Simulation summary

When Mo5W2Nb in I4/mmm is calculated with r2SCAN, the bulk modulus K is 272 GPa.